crystal, space group, system, functional, remark, result
trigonal Ti3V3C2N4, P3m1, -, MACE-MPA-0 (machine-learned potential), -, elastic stiffness coefficient c44 172.9 GPa; VRH Poisson's ratio 0.267; aggregate compressional wave velocity V_P 9.243 km s⁻¹; transverse wave speed c_T in a polycrystalline solid 5.211 km s⁻¹; Θ_D (elastic) 823.4 K
rhombohedral BaAgIn2, R3m, -, r2SCAN, -, calculated bandgap energy 0.0 eV
tetragonal Mn4Fe2GeSi, P-4m2, 8 GPa, LDA, doubtful, DOS within ~0.2 eV of E_F 0.409 states/eV per atom; spin polarization near the Fermi level 80.03 %; maximum local spin moment 2.837 μB
Cd2InN, P63/mmc, -, WC, -, DOS within ~0.2 eV of E_F 0.465 states/eV per atom